Computed values

bare amorphous InGaZnO4, reaction AlMe3 → AlMe2* + Me* (dissociative adsorption), 1.16 nm² cell by HSE06-D3(BJ)//r2SCAN+rVV10 (remark: one patch of a glass that a learned potential made) => computed electronic gap of the thin slab model with its surface states prior to the reaction step 2.99 eV, vacuum-aligned highest occupied eigenvalue of the initial slab -8.02 eV, position of the initial slab's lowest empty electronic state relative to E_vac -5.03 eV, computed HOMO–LUMO gap of the thin slab with adsorbed reaction products (including surface states) 2.29 eV